| Crystal | Symmetry | Theory | Result | lab value |
|---|---|---|---|---|
| Li₃TiO₃F | Pmn2₁ | r2SCAN | crystal density 2.59 g cm⁻³; ΔE vs. competing phases 127 meV atom⁻¹; cohesive energy (E_coh) 5.17 eV per atom | - |
| KAuBr₂ (potassium gold bromide) | I4/mcm | an independent-particle absorption spectrum (r2SCAN+rVV10, shifted to HSE06's gap) | birefringence value (Δn) at λ = 589 nm 0.328; index of refraction at 589 nm 2.06; calculated absorption onset offset E_onset − Eg 0.59 eV | - |
| orthorhombic vanadia | Pmmn | r2SCAN+rVV10 | static k value 18.1 | static permittivity 13.84 |
| LuCuTeSe | P3m1 | r2SCAN, of the electrons alone | refractive index n 3.185; optical birefringence 0.160 | - |